Calculated properties

MnAl (Pm-3m), +2% biaxial strain in the (111) plane
functional: r2SCAN+SOC
computed energy gap: 0.0 eV

ZnCN2 (R-3m)
functional: r2SCAN meta-GGA
a-axis length: 3.240 Å
c: 14.03 Å
density ρ: 4.118 g/cm³
average nearest-neighbor distance ⟨d_NN⟩: 1.465 Å
average bond length from Zn to its 6 closest atoms: 2.175 Å

K2InScS4 (P-3m1)
functional: LAK
volume: 24 Å³/atom

MgAl4As4Se (R3m)
functional: DFT (PBEsol)
static dielectric constant ε_0: 11

WMo5N3 (P3m1)
functional: vdW-DF2
volume: 13 Å³/atom

Sc2HfN2 (Immm)
functional: DFT (PBEsol)
formation energy from the elements: -1.6 eV/atom

ordered Rb0.5K0.5Br (Fm-3m)
functional: HSE06 hybrid DFT
computed min. direct gap: 5.333 eV

LuOF (Pnma)
functional: DFT (PBEsol)
volume: 13 Å³/atom

BaAs3 (C2/m), under biaxial strain of +0.8% in the (001) plane
functional: DFT-LDA
DOS near E_F (about ±0.2 eV): 0.120 states/eV per atom

ScInN2 (Cm)
functional: DFT (PBEsol)
average electron effective mass: 0.26 m_e

CuBC4N4 (P-43m)
functional: MS1
computed min. direct gap: 3.610 eV

K2LiGaF6 (Fm-3m)
functional: HSE06 hybrid DFT
computed min. direct gap: 8.961 eV

Ba4Po3Te (Pm-3m)
functional: DFT (PBEsol)
average electron effective mass: 0.34 m_e

cubic perovskite BaSiO3
functional: DFT (PBEsol)
bulk modulus K: 201 GPa

ordered Cd0.5Hg0.5S (I-42d), +1.5% biaxial (100) strain at constant perpendicular cell length
functional: RS-DDH
computed min. direct gap: 1.053 eV

TiNbCoSi2 (I-4m2), at 7.5 GPa
functional: DFT-LDA
magnetic moment per atom: 0.3 μB per atom

CuBO2 (C2/m)
functional: HSE06 hybrid DFT
formation energy from the elements: -1.7 eV/atom

ordered Ca2Al1.5Ga0.5O5 (C2/m)
functional: SevenNet-l3i5 (machine-learned potential)
volume: 12 Å³/atom

MgScCu2 (P63/mmc)
functional: optB88-vdW
DOS near E_F (about ±0.2 eV): 0.763 states/eV per atom

NaVTe3 (C2221)
functional: DFT (PBEsol)
remark: without LO-TO splitting
ω_max(Γ): 301 cm⁻¹

PdAlO2 (R-3m)
functional: RPA@r2SCAN
formation energy from the elements: -2.2 eV/atom

Ga2STe2 (Cc)
functional: DFT (PBEsol)
remark: doubtful
static dielectric constant ε_0: 13

In2SSe2 (I41md)
functional: DFT (PBEsol)
remark: without LO-TO splitting
ω_max(Γ): 338 cm⁻¹

ordered Zr0.5Ti0.5Au4 (P4/m)
functional: r2SCAN meta-GGA
density ρ: 16.27 g/cm³
average nearest-neighbor distance ⟨d_NN⟩: 2.843 Å
a-axis length: 6.587 Å
c: 4.033 Å
average bond length from Ti to its 12 closest atoms: 2.874 Å
average bond length from Zr to its 12 closest atoms: 2.925 Å

Cd5PbSe6 (C2/m)
functional: r2SCAN meta-GGA
remark: doubtful
static dielectric constant ε_0: 48

SrAlPd2Ga (I-4m2), on the lattice of SrMgPd2Ga
functional: DFT (PBEsol)
intrinsic resistivity at 300 K: 12 μΩ cm

Bi2Se2Te (R3m)
functional: DFT-LDA
remark: doubtful: it includes the strain energy of another functional's geometry
energy relative to the R-3m phase: -39.43 meV per atom

ordered CuIn0.5Ga0.5Te2 (I-4)
functional: r2SCAN+D3(BJ)
remark: doubtful
static dielectric constant ε_0: 14

SnGe2SeTeS (Cm)
functional: HISS
remark: doubtful: it relaxed to a cell whose proportions differ from the given one's by over 8%
computed energy gap: 0.5 eV

K3AuO (Pm-3m)
functional: DFT (PBEsol)
bulk modulus K: 21 GPa

Ba2RhVO6 (Fm-3m)
functional: DFT (PBEsol)
volume: 12 Å³/atom

Nb2ZrC3 (Immm)
functional: DFT (PBEsol)
formation energy from the elements: -0.7 eV/atom